Q: What does PBE+D3(BJ) give for Bi8Te9 in No. 166 (+0.75% strain applied along the [11-20] axis)?
A: The calculated band-gap energy is 0.0 eV.